DFT results

compound & space group & method & result \\
\hline
MgOBr & C2/m & ωB97X & calculated band gap 9.08 eV \\
SrZnPd4 & Cmmm & SevenNet-l3i5 (machine-learned potential) & V/N 18.9 Å³ per atom \\
chalcopyrite ZnSiN2 & - & GLLB-SC & electron effective mass 0.33 m0 \\
Ge3Pb3C2 & Pmm2 & DFT (PBEsol) & V/N 21.0 Å³ per atom \\